Simulation summary

HSE06+D3(BJ) run on monoclinic InNbS₃ [P2₁/m], +1% biaxial strain in the (100) plane, other dimensions held finished: DOS within ~0.2 eV of EF = 0.139 states/eV per atom